First-principles data

GaSc2Fe4MnY8O24 (Cc, monoclinic)
functional: HSE06 hybrid DFT
average altermagnetic spin splitting (HSE06): 0.140 eV

CoRu3As8 (cobalt ruthenium arsenide) (P2/m, monoclinic)
functional: r2SCAN meta-GGA
modulus of elasticity in shear: 112 GPa
tensile modulus: 269 GPa

MgB12H9 (P1, triclinic), (11-1) slab
functional: r2SCAN meta-GGA
remark: may be polar
specific surface energy: 0.62 J/m2

ZrSn2Se6 (zirconium tin selenide) (C2/m, monoclinic)
functional: r2SCAN+rVV10
theoretical density: 5.63 g/cm³
energy relative to the most stable decomposition products: 43 meV atom⁻¹
cohesive energy (E_coh): 4.01 eV atom⁻¹

Cr3S4 (chromium sulfide) (I4_1/amd, tetragonal), double counting: following, bands: pbesol, kelvin: 600
functional: PBEsol+DMFT at 600 K
proportion of states on the magnetic ions at the poorer edge of the DMFT band gap, defined as 0 if the gap is absent or set by a broad band: 27 %

CaBi2ZrS6 (P-3m1)
functional: r2SCAN meta-GGA
heat of formation: -1.19 eV atom⁻¹

CoPd2ZrO6 (cobalt palladium zirconium oxide) (P-1, triclinic)
functional: r2SCAN+U
theoretical density: 6.69 g/cm³
energy relative to the most stable decomposition products: 46 meV atom⁻¹

NbV2As3 (P-6m2)
functional: r2SCAN meta-GGA
net spin moment: 0.00 μB/atom